r2SCAN+rVV10 run on HfO2(011) [Pbca] deposited on Ag(111) (remark: this method missed its lab check) finished: normal component of the film's electronic dielectric tensor = 4.80
r2SCAN+rVV10 run on FeSi-structured CoSi(001) with a Ni(001) overlayer (remark: this method failed its lab check) finished: work of separation = 4.07 J m⁻², W_adh (upper limit 2 × metal surface energy) = 4.07 J m⁻², equilibrium wetting angle θ_eq = 67 °
r2SCAN+rVV10 with HSE06 band edges run on R-3m CdCN2(11-20) on P63/mmc MoS2(0001) finished: valence band offset ΔE_v (positive if lower in MoS2) = 0.41 eV, conduction band offset ΔE_c (positive if lower in MoS2) = 2.56 eV
r2SCAN+rVV10 run on AlP(111)A deposited on AlAs(111)B, coincidence cell 4 finished: work of separation = 2.86 J m⁻², min. cross-interface atomic distance = 2.40 angstrom, interfacial dipole = -0.52 eV